First-principles data

| Crystal | Symmetry | Functional | Remark | Heat of formation [eV per atom] | measured |
|---|---|---|---|---|---|
| L12 NdPt3 | - | DFT (PBEsol) | - | -0.8 | - |
| tetragonal scheelite BiVO4 | - | DFT (PBE) | - | -2.0 | - |
| BaSrTiSnO6 | Pmmm | DFT (PBE) | doubtful: it includes the strain energy of another functional's geometry | -2.7 | - |
| GaAl2Sb3 | P3m1 | LAK | doubtful: it includes the strain energy of another functional's geometry | -0.3 | - |
| Rb5Ca2As3 | I4/mmm | AM05 | - | -0.6 | - |
| polar orthorhombic ZrO2 | - | DFT-LDA | doubtful: it includes the strain energy of another functional's geometry | -3.8 | ZrO2 (phase not stated): formation enthalpy = -1100.6 kJ/mol (298 K) |
| B12AsP | R3m | PBEsol+D3(BJ) | - | -0.2 | - |
| SiGe3 | R3m | PET-MAD-S 1.6 (machine-learned potential) | - | 0.0 | - |
| In3Ga4P2As5 | R3m | PET-OMAD-S (machine-learned potential) | - | -0.2 | - |
| YMn6Sn2Si2Ge2 | P6/mmm | MACE-MPA-0 (machine-learned potential) | - | -0.3 | - |
| PtSSe | P21/m | PET-OMat-S (machine-learned potential) | doubtful: it includes the strain energy of another functional's geometry | -0.3 | - |
| Hf3WO8 | P-4m2 | DFT (PBEsol) | - | -3.0 | - |